Crystal  Space group  Method  Result
CaPt$_{4}$In  No. 216  r2SCAN meta-GGA  field gradient Vzz (Ca) 0.00 ×10²¹ V/m²; field gradient Vzz (In) 0.00 ×10²¹ V/m²
BiRhGeO$_{6}$  No. 163  r2SCAN meta-GGA  field gradient Vzz (Ge) 1.39 ×10²¹ V/m²; field gradient's asymmetry (Ge) 0.00; quadrupole coupling size (Ge) 6.59 MHz; highest NQR line (Ge) 1.10 MHz; field gradient Vzz (O) -8.67 ×10²¹ V/m²; field gradient's asymmetry (O) 0.40